Simulation summary

We ran r²SCAN+U on LiAcMo3O8 (P3m1) and found that its ⁷Li quadrupolar coupling constant is 0.235 MHz.